Crystal, Theory, Remark, Result
melt-quenched amorphous B₂₅Fe₆₇Hf₈, r²SCAN, a learned potential made the glass, "vibrational specific heat (harmonic, T = 500 K) 0.426 J/g·K; vibrational specific heat (harmonic, T = 600 K) 0.434 J/g·K"
melt-quenched amorphous Co₅Fe₈₃P₁₂, r²SCAN, a learned potential made the glass, "vibrational specific heat (harmonic, T = 500 K) 0.455 J/g·K; vibrational specific heat (harmonic, T = 600 K) 0.460 J/g·K"
melt-quenched amorphous Cr₂₁Fe₆₉Nb₁₀, r²SCAN, a learned potential made the glass; some cells are partly ordered, "vibrational specific heat (harmonic, T = 500 K) 0.413 J/g·K; vibrational specific heat (harmonic, T = 600 K) 0.417 J/g·K"
glassy La₀.₅₁Ta₀.₄₉O₁.₉₉, r2SCAN+rVV10, a learned potential made the glass, "vibrational specific heat (harmonic, T = 500 K) 0.352 J/g·K; vibrational specific heat (harmonic, T = 600 K) 0.362 J/g·K"
glassy Ta₀.₇₅Ba₀.₁₃Ge₀.₁₂O₂.₂₄₅, r2SCAN+rVV10, a learned potential made the glass, "vibrational specific heat (harmonic, T = 100 K) 0.137 J/g·K; vibrational specific heat (harmonic, T = 150 K) 0.196 J/g·K; vibrational specific heat (harmonic, T = 200 K) 0.242 J/g·K; vibrational specific heat (harmonic, T = 250 K) 0.277 J/g·K; vibrational specific heat (harmonic, T = 300 K) 0.303 J/g·K; vibrational specific heat (harmonic, T = 400 K) 0.338 J/g·K"
glassy Si₀.₇₉Al₀.₂₁OxNy (N/(N+O) = 0.51), r2SCAN+rVV10, a learned potential made the glass, "vibrational specific heat (harmonic, T = 100 K) 0.197 J/g·K; vibrational specific heat (harmonic, T = 150 K) 0.353 J/g·K; vibrational specific heat (harmonic, T = 200 K) 0.493 J/g·K; vibrational specific heat (harmonic, T = 250 K) 0.614 J/g·K; vibrational specific heat (harmonic, T = 300 K) 0.716 J/g·K; vibrational specific heat (harmonic, T = 400 K) 0.869 J/g·K"
glassy Ge₂₄Se₆₂Te₁₄, r2SCAN+rVV10, a learned potential made the glass, "vibrational specific heat (harmonic, T = 500 K) 0.290 J/g·K; vibrational specific heat (harmonic, T = 600 K) 0.292 J/g·K"
glassy Hf₀.₇Al₀.₂₃Ta₀.₀₇O₁.₉₂, r2SCAN+rVV10, a learned potential made the glass, "vibrational specific heat (harmonic, T = 500 K) 0.366 J/g·K; vibrational specific heat (harmonic, T = 600 K) 0.380 J/g·K"